Q: What does DD-RSH-CAM give for HfGeO<sub>4</sub> (hafnium germanate) (space group No. 65)?
A: The calculated direct band gap is 4.648 eV.